First-principles data

Q: What does r²SCAN+rVV10 with HSE06 band edges give for sodium incorporated on the molybdenum sublattice (Na<sub>Mo</sub>) in rhombohedral MoS<sub>2</sub> (in the growth that favours it most, with chemical potentials relative to the elements of -1.89 eV for Na and -2.72 eV for Mo) (remark: not checked against measurements)?
A: The formation energy at the VBM for charge state +1 is 4.98 eV, the formation energy at the VBM for charge state 0 is 4.80 eV, the formation energy at the VBM for charge state -1 is 5.03 eV, the formation energy at the VBM for charge state -2 is 5.89 eV and the midgap formation energy is 4.32 eV.